Calculated properties

crystal & space group & system & functional & remark & result \\
\hline
(101)-oriented alpha-cristobalite SiO$_{2}$ with 4.9 Q3 Si-OH surface sites per nm² & - & band of the O-H stretch of OH bonded to Si (one mode per cell) at the reacting site before the step O-SiMe3* + GaMe3 → O-GaMe2* + SiMe4 (earlier: SiMe3(NMe2) binds at O-H and loses NMe2 as HNMe2), computational cell 1.6 nm² in area & PBEsol & not checked against measurements; rough, from few k-points & IR band intensity per simulation cell (sum over both field directions parallel to the surface) 250 km/mol \\
Ta$_{3}$N$_{5}$ with an amorphous structure & - & reaction Ta-N + H2 → Ta-H + H-N of one molecule with one Ta-N bond, at one 2.2 Å bond picked for a low transition state and for a low product, with the attacked Ta bonded to 6 N, and the leaving N to 3 Ta at angles of 94° and 172° to the bond, in the product & r2SCAN+rVV10 & a learned potential made the glass; other bonds change too; the attacked bond doesn't fully break & Bader charge on the attacked Ta atom 2.56 e; Bader charge of the leaving nitrogen -1.46 e; net atomic charge of the molecule's attacking H from Bader analysis -0.46 e; net Bader charge on the transferring H 0.37 e \\
In-Ga-Zn oxide (amorphous, 4:1:1 metal atomic ratio) & - & hydroxyl's O at interstitial H (charge +1) & r2SCAN with a full core hole & such values missed their lab check; a learned potential made the glass; some sites aren't minima in HSE06; some sites include a lasting rearrangement of the glass & O K-edge absorption onset averaged over the 6 sites bonded to 2 In and 1 Zn (0.25 Mb threshold, 1 eV broadening, calibrated to the measured ZnO peak) 533.23 eV; mean O K-edge absorption onset over the 11 sites bonded to 3 In (cross-section threshold 0.25 Mb, 1 eV broadening, calibrated to the measured ZnO peak) 533.18 eV; O K-edge NEXAFS centroid position (528 to 548 eV, broadened by 1 eV, energy axis calibrated on the experimental ZnO peak, mean of 30 absorbing sites) 539.32 eV; lowest O K-edge XAS centroid among 30 sites (528–548 eV window, 1 eV broadening, aligned to the experimental peak of ZnO) 538.73 eV; O K-edge absorption centroid (528–548 eV, 1 eV broadening, calibrated to the measured ZnO peak, maximum over 30 sites) 539.90 eV; site-to-site scatter of the normalized first moment of the O K-edge absorption spectrum (1σ, 30 sites) 0.28 eV \\
clean Ir(111) surface & - & Cu atom (in C5H7CuO2; bonded to 2 O, and to 3 Ir of the surface) of the adsorbed product of the step Cu(acac)2 → Cu(acac)* + acac*, at a coverage of 0.98/nm² & r2SCAN ΔSCF on r2SCAN+rVV10 geometries & not checked against measurements; the product may have lower forms; less sure for a transition metal in a compound & core-level Cu 2p3/2 binding-energy shift (relative to Cu bonded to 2 O and 2 C in gaseous Cu(hfac)(vtms), after adding the adsorbate-free surface's work function) -2.48 eV; initial-state part of the Cu 2p3/2 shift (relative to Cu bonded to 2 O and 2 C in gaseous Cu(hfac)(vtms), after adding the adsorbate-free surface's work function) 0.92 eV; final-state (screening) part of the Cu 2p3/2 shift (relative to Cu bonded to 2 O and 2 C in gaseous Cu(hfac)(vtms), after adding the adsorbate-free surface's work function) -3.40 eV \\
reaction Rh(CH2CHCHCH2)(Cp)* → Rh(Cp)* + CH2CHCHCH2* on Rh(111) precovered with 5.7 NH per nm² & - & slab area 1.57 × 10⁻¹⁴ cm² per cell & optB88-vdW//rev-vdW-DF2 & the same calculation in rev-vdW-DF2 missed its lab check on clean surfaces' barriers; the barrier may be too high, as the path starts above the reactants' lowest state; the saddle has no imaginary mode on a rigid slab; DFT didn't follow the whole path & transition-state energy relative to the gas-phase reactant -0.23 eV \\
In-Ga-Zn oxide (amorphous, 1:1:4 metal atomic ratio) & - & H atom (neighbours Zn at 1.71 Å (which has 3 O), Zn at 1.75 Å (3 O), In at 2.30 Å (2 O); nearest O at 2.82 and 2.95 Å) at an O vacancy holding one H (charge 0; as H on metal; the missing O was bonded to 1 In and 2 Zn; nearest metals Zn at 1.8 Å, Zn at 1.9 Å, In at 2.5 Å, Zn at 2.8 Å and In at 3.0 Å) & r2SCAN & not checked against measurements; a learned potential made the glass; this form is never the stable one in HSE06 & isotropic hyperfine coupling a$_{iso}$(¹H) 96 MHz; principal hyperfine parameter A$_{ii}$ of ¹H (smallest in magnitude) 93.0 MHz; principal value of A(¹H) with the second-largest magnitude 93.0 MHz; ¹H hyperfine interaction along the principal axis of strongest coupling 103 MHz \\
the first transition state in the aqueous cleavage of the Ti-N bond of Ti(OH)3-NH2 (a cluster model of the oxidised surface of a nitride of Ti) by HO2⁻ (keeping its O-O bond) & - & 3 further explicit waters, etchant at 1 mol/L, a path on which the metal first binds the new group; at this point: Ti-O forms and 2 H transfers & B3LYP-D4/C-PCM & - & d(Ti–N) for the bond to the leaving group 2.247 Å; imaginary frequency magnitude 672 cm⁻¹; Ti-O distance (forming bond) 2.503 Å; angle between the forming bond and the leaving-group bond 77 deg \\
ZB GaAs & - & (As$_\text{Ga}$ + V$_\text{Ga}$) complex, charge 0, spin 1/2, about C1 symmetry, nucleus: Ga with 4 As at 2.43 to 2.52 Å, 2.43 Å from the atom with the most spin & HSE06 & probably depends on the cell's size & local spin population from Voronoi analysis 0.017 electrons; spin-up minus spin-down s occupation in the atom's PAW sphere -0.003 electrons; atomic p spin population ρ$_{p}$ (PAW sphere) 0.006 electrons; d-projected spin magnetization within the atom's PAW sphere 0.008 electrons \\
amorphous InGaZnO$_{4}$ with a surface OH density of 6.9 nm⁻² & - & band of the bend of OH bonded to Ga and In (one mode per cell) at the reacting site after the step O-H* + O-SiH2(NHtBu)* → (O)2SiH2* + tBuNH2 (earlier: SiH2(NHtBu)2 binds at O-H and loses NHtBu as tBuNH2), computational cell 1.2 nm² in area & rev-vdW-DF2 & not checked against measurements; one small patch, and a learned potential made the glass; the product may have lower forms & integrated IR absorption intensity per cell, polarised along the surface normal 0.0 km/mol \\
bixbyite In2O3 & Ia-3 & Si on In's site next to Ti on In's site, charge +2, C1 symmetry, further mode above the host's phonon bands: the only one, largest on an O with 3 In as neighbours & r2SCAN & - & harmonic wavenumber ν̃ 669 cm⁻¹ \\
amorphous gallium-zinc oxide (2:1 Ga:Zn) & - & O atom (bonded to 2 Ga and 1 Zn; 3.67 Å from the defect) at an O vacancy holding two H (charge +2; as one H on metal and a hydroxyl; the missing O was bonded to 2 Ga and 1 Zn; nearest metals Ga at 1.8 Å, Ga at 1.9 Å, Zn at 3.2 Å, Ga at 3.4 Å and Ga at 3.5 Å) & r2SCAN & not checked against measurements; a learned potential made the glass; without the cell's charged background, about 0.2 eV higher per unit of positive charge; with the core hole its sign may differ & initial-state contribution to the O 1s binding energy shift from the average over O atoms in the defect-free film 0.21 eV; initial-state oxygen 1s core-electron binding energy minus that of the same atom without the defect 0.04 eV \\
ordered Hf$_{0.5}$Zr$_{0.5}$O$_{2}$ & Pc & (La$_\text{Zr}$ + Ta$_\text{Hf}$) complex, polar orthorhombic phase, Hf and Zr in alternate (001) planes, charge +1, spin 1/2, about C1 symmetry, nucleus: Zr with 7 O at 2.02 to 2.27 Å, 2.12 Å from the atom with the most spin & r2SCAN on HSE06 geometries & a lower, rearranged state exists; the isotropic part is numerically unsure by about 3 MHz; the isotropic part lacks core polarization; in a test radical the isotropic part was over 25% off the all-electron value & ⁹¹Zr isotropic hyperfine coupling constant 12.8 MHz \\
wurtzite AlN & P6$_{3}$mc & Ru$_\text{Al}$ defect, q = +2, S = 1/2, approximate Cs symmetry & DD-PBE0 on HSE06 geometries & - & total spin-up minus spin-down population of the Al atoms 0.06 electrons; total spin-up minus spin-down population of the N atoms 0.26 electrons; total spin-up minus spin-down population of the Ru atoms 0.68 electrons \\
RhSi & Pnma & diffusion of interstitial iodine, kick-out geometry at rest (I replaces Si, which is ejected), at the highest saddle point of 3D diffusion, nearest neighbours 3 Rh + 3 Si, Rh and Si host atoms relaxed off their sites & r2SCAN & - & closest I-Rh contact 2.39 Å; closest I-Si contact 2.66 Å; distance from I to the nearest ideal Si lattice site (vacant) 1.06 Å; off-centre distance of I from the nearest Rh vacancy site 1.3 Å \\
gaseous Co(vtms)(CO)2(NO)⁻ & - & doublet, anion of: dicarbonyl(nitrosyl)(vinyltrimethylsilane)cobalt & ωB97X-D3(BJ) & - & Hirshfeld spin population on the vinyltrimethylsilane ligand 0.12; lowest Hirshfeld spin population among the carbonyl ligands 0.06; maximum Hirshfeld spin population on a single CO ligand 0.09; Hirshfeld spin density on NO 1.44 \\
the aqueous cleavage of the Ge-Si bond of GeH(SiH3)(OH)-SiH3 (a cluster model of SiGe) by NH2O⁻ & - & 3 further explicit waters, etchant at 1 mol/L, direct path with no adduct & ωB97M-V/SMD//B3LYP-D4 & this method missed its lab check; the change with temperature is unreliable; ωB97M-V's barriers for Ge and SiGe are far above those from measured etch rates & overall free-energy barrier ΔG‡ (80 °C, largest climb from the reactants or any earlier minimum) 91.7 kJ mol⁻¹; log10 of the Eyring rate constant per bond (s⁻¹) at 80 °C and 1 M etchant -0.7 \\